{"compound": "the reaction MoO2Cl2* → MoOCl2* + O* on Si-terminated Mo3Si(110) precovered with 8.9 Si per nm²", "system": "1.35 nm² cell", "method": "rev-vdW-DF2", "Mo-O separation at the saddle point for the dissociating bond [angstrom]": 3.50, "magnitude of the imaginary frequency at the transition state in the rigid-slab approximation [1/cm]": 17, "q_Bader(ads) at the TS [e]": -2.61, "ZPVE correction to the forward barrier height [eV]": -0.01}